Computed values

Formula & Symmetry & Functional & Result \\
\hline
Na6TeO6 & P21/c & r²SCAN & theoretical electronic band gap 2.74 eV \\
SbI & C2/m & r²SCAN+rVV10 & bulk modulus B$_0$ 16 GPa \\
CaLuMn$_4$Si$_4$ & P4/mmm & r²SCAN & ΔE$_f$ -0.53 eV/atom \\
C3H6ON2 & I41/a & HSE06 & theoretical E$_g$^dir 6.63 eV \\